First-principles data

Calculations on Cu₅Si (P6̄2m, no. 189) with PBEsol yield a density of states within about 0.4 eV of the Fermi level of 0.329 states/eV per atom.
Calculations on a neutral Cu vacancy in Sc4Rh3Cu (P4/mmm) (32-atom cell) with HSE06 yield a density of states within about 0.4 eV of the Fermi level of 0.377 states/eV per atom.